First-principles data

Calculations on interstitial Ni in 4H-silicon carbide (4H polytype, charge +2, spin 1, about C3v symmetry, nucleus: C with 4 Si at 1.91 to 1.98 Å and 1 Ni at 2.09 Å, 2.09 Å from the atom with the most spin, mean of 3 alike) with DFT-HSE06 yield an isotropic ¹³C hyperfine coupling a of 17.6 MHz, an axial ¹³C hyperfine coupling b (A∥ = a + 2b) of 3.84 MHz, a net spin on the atom (in its Voronoi cell) of 0.048 electrons, a net s spin on the atom (in its PAW sphere) of 0.006 electrons and a net p spin on the atom (in its PAW sphere) of 0.026 electrons.